Simulation summary

Task: estimate the r²SCAN+rVV10 shifted to the HSE06 gap result for Ba2SiSe3S (P21/m, No. 11).
Answer: direct absorption onset at α = 1 μm⁻¹ 3.44 eV, theoretical excess of the optical onset over the energy gap 0.09 eV, direct absorption onset at α = 10 μm⁻¹ 4.10 eV, 589 nm absorption coefficient due to k-conserving transitions 0.00 per μm and photovoltaic efficiency limit of a 0.5 μm film from direct optical transitions 1.4 %

Q: What does r²SCAN+rVV10 shifted to the HSE06 gap give for Rb6H4Se (Cmcm, No. 63)?
A: The direct absorption onset at α = 1 μm⁻¹ is 3.17 eV, the theoretical excess of the optical onset over the energy gap is 0.08 eV, the direct absorption onset at α = 10 μm⁻¹ is 3.85 eV, the 589 nm absorption coefficient due to k-conserving transitions is 0.00 per μm and the photovoltaic efficiency limit of a 0.5 μm film from direct optical transitions is 2.2 %.

Task: estimate the r²SCAN shifted to the HSE06 gap result for monoclinic ZrO2 (P21/c, No. 14).
Answer: direct absorption onset at α = 1 μm⁻¹ 5.27 eV, theoretical excess of the optical onset over the energy gap 0.06 eV, direct absorption onset at α = 10 μm⁻¹ 6.05 eV, 589 nm absorption coefficient due to k-conserving transitions 0.00 per μm and photovoltaic efficiency limit of a 0.5 μm film from direct optical transitions 0.0 %

Task: estimate the r²SCAN shifted to the HSE06 gap with spin–orbit coupling result for BiBaO2I (Cmcm, No. 63).
Answer: direct absorption onset at α = 1 μm⁻¹ 3.95 eV, theoretical excess of the optical onset over the energy gap 0.26 eV, direct absorption onset at α = 10 μm⁻¹ 4.42 eV, 589 nm absorption coefficient due to k-conserving transitions 0.00 per μm and photovoltaic efficiency limit of a 0.5 μm film from direct optical transitions 0.1 %